Computed values

The (110) surface of RhCo2Ni2Al5 in P4/mmm (8.1 Å film) was studied in r2SCAN, where its DOS near E$_F$ (about ±0.2 eV) equals 0.383 states/eV per atom, its electron spin polarization in an energy window around E$_F$ equals 19.99 % and its maximum atom-resolved spin moment equals 1.120 μB.
A Si-on-C substitution (Si$_{\mathrm{C}}$) in hexagonal TiNbGaC in P$\bar{6}$m2 (12.5% Si substitution) was studied in HSE06, where its DOS near E$_F$ (about ±0.4 eV) equals 0.261 states/eV per atom.
Within PET-OMat-S (machine-learned potential), the (11$\bar{2}$0) hexagonal UAuSn surface in P6$_3$/mmc (7.5 Å slab) is found to have a surface formation energy of 0.82 J/m².
Within r2SCAN, the (100) surface of CaIr2In7 in I4/mmm (6.8 Å film) is found to have a work function φ of 4.08 eV.
triclinic LiMgRh$_2$Zn$_2$ in P1 was studied in optPBE-vdW (remark: doubtful: it includes the strain energy of another functional's geometry), where its enthalpy of mixing ΔH$_{mix}$ from the Amm2 end members MgRhZn and LiRhZn equals -0.731 meV/atom.
the (110) monoclinic CuSnBiTe$_3$ surface in P2$_1$/m (7.7 Å slab) was studied in HSE06 (remark: doubtful: it includes the strain energy of another functional's geometry), where its surface formation energy equals 0.17 J/m².
Within PBEsol, Re substituting for Mo (site 2 of 4) in a sheet of TiMo4S8Se2 (1 in 8) (remark: doubtful) is found to have a work function φ of 5.47 eV.
Within PBEsol, monoclinic Sr$_2$Pb$_4$Te$_3$Se$_3$ in C2/m is found to have a reciprocal of the direction-averaged inverse hole effective mass of 0.212 m_e and an enthalpy of mixing ΔH$_{mix}$ from the P$\bar{3}$m1 end members SrPb$_2$Te$_3$ and SrPb$_2$Se$_3$ of 20.90 meV/atom.
Within PET-MAD-S 1.6 (machine-learned potential), rhombohedral Sc$_3$Ti$_5$N$_8$ in R$\bar{3}$m is found to have a bulk elastic modulus of 243 GPa.
Within MACE-MPA-0 (machine-learned potential), a neutral vacant Zn site (Vac$_{\mathrm{Zn}}$) (site 2 of 3) in tetragonal La$_2$CuZn$_4$Al$_3$ in P$\bar{4}$m2 (30-atom cell, chemical potentials of the pure elements) is found to have a defect formation enthalpy ΔH$_f$ of 1.04 eV.
A Sc-on-La substitution (Sc$_{\mathrm{La}}$) in orthorhombic LaPd$_4$Al in Cmmm (1 out of 6) was studied in r2SCAN, where its a equals 5.597 Å, its cell length b equals 8.665 Å, its length of lattice vector c equals 4.434 Å, its average distance from the dopant site to its 18 nearest neighbors equals 3.283 Å and its change in average atomic volume equals -1.377 %.
the (11$\bar{2}$0) rhombohedral KN$_3$ surface in R$\bar{3}$m (8.3 Å slab) was studied in optB88-vdW, where its surface formation energy equals 0.28 J/m².